First-principles data

PBEsol ΔSCF on r2SCAN+rVV10 geometries predicts that an As atom (bonded to 3 H, and to Hf of the surface) of intact adsorbed AsH3 on hydroxylated monoclinic HfO2 (-111) facet with 2.3 terminal OH and 2.3 μ-OH groups per nm² (coverage 0.76 per nm²) (remark: its lab check passed, but had no case like this; its calibration, in a metal, may not carry over) has a core-level As 3d5/2 binding energy (from the vacuum level of the adsorbate-free surface, calibrated to one measured line) of 48.02 eV.
RPBE ΔSCF on r2SCAN+rVV10 geometries predicts that an As atom (bonded to 3 H, and to Cu of the surface) of intact adsorbed AsH3 on bare Cu(111) slab (coverage 1.14 per nm²) (remark: its lab check passed, but had no case like this; its calibration, in a metal, may not carry over) has a core-level As 3d5/2 binding energy (from the Fermi level, calibrated to one measured line) of 42.68 eV.
PBEsol ΔSCF on r2SCAN+rVV10 geometries predicts that a surface As atom (bonded to 3 Ga, and to Hf of the adsorbate; 0.3 Å below the adsorbate-free surface's top heavy atom) beside the adsorbed product of the step HfCl4 → HfCl3* + Cl* on pristine GaAs(110) (coverage 0.74 per nm²) (remark: its lab check passed, but had no case like this; its calibration, in a metal, may not carry over; the product may have lower forms) has a core-level As 3d5/2 binding energy (from the vacuum level of the adsorbate-free surface, calibrated to one measured line) of 45.95 eV.